Simulation summary

Compound; Functional; Remark; Thermochemical onset at 0 K [eV]
gas-phase ion-pair formation e⁻ + Rh(MeCp)(C2H4) → Rh(MeCp)⁻ + C2H4⁺ + e⁻; PBE0-D3(BJ)//ωB97X-D3(BJ); not checked against measurements; 11.55
Cl atom elimination from GeCl3(OCH2CF3) upon gas-phase electron capture to leave the GeCl2(OCH2CF3)⁻ anion; ωB97M-V//ωB97X-D3(BJ); not checked against measurements; -0.16
gas-phase dissociative ionization e⁻ + Ir(EtCp)(C2H4) → Ir(C2H4) + EtCp⁺ + 2 e⁻; ωB97M-V//ωB97X-D3(BJ); "not checked against measurements; a ground state's spin is unsure"; 11.87
gas-phase dissociative ionization e⁻ + WEtF5 → WEtF4 + F⁺ + 2 e⁻; PBE0-D3(BJ)//ωB97X-D3(BJ); not checked against measurements; 21.62
the gas-phase dissociative ionization e⁻ + BiOF → BiF⁺ + O + 2 e⁻; B2GP-PLYP-D3(BJ)//ωB97X-D3(BJ); not checked against measurements; 12.06
the gas-phase dissociative electron attachment e⁻ + GaMe2(CF3) → GaMe2⁻ + CF3; CCSD(T)//ωB97X-D3(BJ); not checked against measurements; 2.31
the gas-phase dissociative electron attachment e⁻ + W(C6H6)(CO)2 → W(C6H6)(CO)⁻ + CO; B2GP-PLYP-D3(BJ)//ωB97X-D3(BJ); "not checked against measurements; a ground state's spin is unsure"; 1.51
gas-phase dissociative ionization e⁻ + AlH2(NHMe) → AlH2⁺ + NHMe + 2 e⁻; CCSD(T)//ωB97X-D3(BJ); not checked against measurements; 11.48
gas-phase DI process e⁻ + Ru(CO)2(PF3) → 2e⁻ + Ru(CO)(PF3)⁺ + CO; ωB97M-V//ωB97X-D3(BJ); "not checked against measurements; far from the other functionals"; 8.71
gas-phase dissociative electron attachment e⁻ + CuCl(SMe2) → Cu(SMe2)⁻ (as loosely held pieces) + Cl; r2SCAN-D4//ωB97X-D3(BJ); "not checked against measurements; a ground state's spin is unsure"; 4.30
gas-phase DEA channel NbO(OH)3 + e⁻ → NbO(OH)2⁻ + OH; ωB97M-V//ωB97X-D3(BJ); not checked against measurements; 4.10
gas-phase dissociative electron attachment e⁻ + In(OiPr)3 → In(OiPr)2⁻ + OiPr; ωB97M-V//ωB97X-D3(BJ); not checked against measurements; 0.50
the gas-phase dissociative ionization e⁻ + TeMe(SMe) → Te(SMe) + CH3⁺ + 2 e⁻; PBE0-D3(BJ)//ωB97X-D3(BJ); not checked against measurements; 12.09
gas-phase dissociative ionization e⁻ + Co(MeCp)(CO)2 → Co(CO)2⁺ + MeCp + 2 e⁻; r2SCAN-D4//ωB97X-D3(BJ); not checked against measurements; 11.09
the gas-phase dissociative electron attachment e⁻ + TaCl → Ta + Cl⁻; PBE0-D3(BJ)//ωB97X-D3(BJ); "not checked against measurements; a ground state's spin is unsure; an atom's spin-orbit lowering may be too small"; 0.81
gas-phase dissociative ionization e⁻ + YCp3 → YCp2⁺ + Cp + 2 e⁻; PBE0-D3(BJ)//ωB97X-D3(BJ); not checked against measurements; 8.66
electron-induced dipolar dissociation of gaseous Ir(OH)3 into Ir(OH)2⁺ and OH⁻; B2GP-PLYP-D3(BJ)//ωB97X-D3(BJ); "not checked against measurements; includes a large, rough spin-orbit shift"; 9.98
gas-phase dissociative ionization e⁻ + IrCp(CO)(PF3) → Ir(CO)(PF3)⁺ + Cp + 2 e⁻; ωB97M-V//ωB97X-D3(BJ); not checked against measurements; 12.42
F atom elimination from OsOF upon gas-phase electron capture to leave the OsO⁻ anion; CCSD(T)//ωB97X-D3(BJ); "not checked against measurements; some of this molecule's thresholds have a large triples correction"; 3.31
gas-phase negative-ion formation process CrO + e⁻ → O + Cr⁻; PBE0-D3(BJ)//ωB97X-D3(BJ); not checked against measurements; 3.81
the gas-phase dissociative ionization e⁻ + SiMe3(StBu) → SiMe3⁺ + StBu + 2 e⁻; ωB97M-V//ωB97X-D3(BJ); not checked against measurements; 9.97
gas-phase ion-pair formation e⁻ + Al(nPr)Cl → Al(nPr)⁺ + Cl⁻ + e⁻; CCSD(T)//ωB97X-D3(BJ); not checked against measurements; 7.55
dissociative ionization of gas-phase FeOCl2 by electron impact to give FeOCl⁺ + Cl + 2e⁻; ωB97M-V//ωB97X-D3(BJ); not checked against measurements; 12.69
the gas-phase dissociative ionization e⁻ + Mo(NtBu)2Cl2 → Mo(NtBu)2Cl + Cl⁺ + 2 e⁻; PBE0-D3(BJ)//ωB97X-D3(BJ); not checked against measurements; 17.18